r²SCAN run on Sc4HfTiIr6 [C2/m], -1% biaxial strain in the (100) plane finished: unit cell dimension a = 8.886 Å, b-axis lattice constant = 6.745 Å, c-axis length = 6.869 Å, density = 13.25 g/cm³, mean distance to the closest neighbouring atom = 2.723 Å, shortest Sc–X distance (X in the first shell) = 2.751 Å
HLE16 run on Ca2AuN [R-3m], on the lattice of Ba2AuN finished: theoretical minimum direct energy gap = 1.895 eV
r2SCAN+SOC run on CaMn2As2 [P-3m1, trigonal], +1% isotropic strain within the (0001) plane (remark: not the ground state) finished: theoretical bandgap = 0.00 eV
r²SCAN run on In2SnS [I-42d, tetragonal], -0.75% isotropic strain within the (001) plane (remark: without LO-TO splitting) finished: top zone-centre optical mode = 226 cm⁻¹